Calculated properties

When ordered Y2PSe0.75S0.25 (space group R-3m) is calculated with r2SCAN, the resistivity–mean free path product along the worst axis is 26.1 ×10⁻¹⁶ Ω m². When C14 Laves phase Ag2K is calculated with r2SCAN, the resistivity–mean free path product along the worst axis is 22.4 ×10⁻¹⁶ Ω m². We ran r2SCAN on Zr2HfMgC (space group P4/mmm) and found that its resistivity–mean free path product along the worst axis is 17.2 ×10⁻¹⁶ Ω m². We ran r2SCAN on Y2PdAu3 (space group Pmm2) and found that its resistivity–mean free path product along the worst axis is 16.0 ×10⁻¹⁶ Ω m².